We ran PET-OMat-S (machine-learned potential) on orthorhombic RuCoNi2Si8 (space group Cmmm, No. 65) ((001) biaxial strain, ε = +1.5%) and found that its atomic volume is 13.8 Å³/atom.

We ran CHGNet 0.3.0 (machine-learned potential) on BaPbNb2O6 (space group P4/mmm) (at 10 GPa) and found that its atomic volume is 13.3 Å³/atom.

We ran r²SCAN on trigonal Co2NiSi6 (space group P-3m1, No. 164) and found that its atomic volume is 12.6 Å³/atom.

When tetragonal Ru2CoCuAl2 (space group P4/mmm, No. 123) is calculated with SevenNet-0 (machine-learned potential), the atomic volume is 13.0 Å³/atom.

When cubic WV2 (space group Fd-3m, No. 227) is calculated with r²SCAN, the atomic volume is 14.1 Å³/atom.

When cubic YPtBi (space group F-43m, No. 216) is calculated with CHGNet 0.3.0+D3(BJ) (machine-learned potential), the atomic volume is 24.7 Å³/atom.

We ran GGA-PBEsol on BeGeBi2 (space group P3m1) and found that its atomic volume is 27.5 Å³/atom.

When orthorhombic Ni2AuIn3 (space group Cccm, No. 66) is calculated with GGA-PBE, the atomic volume is 19.7 Å³/atom.